MACE-MPA-0 (machine-learned potential) gives neutral V(W) in NbS2Se2W (space group P-6m2) (pure-element reservoirs, 24-atom supercell) (remark: doubtful: it includes the strain energy of another functional's geometry) a defect formation enthalpy ΔHf of 3.97 eV.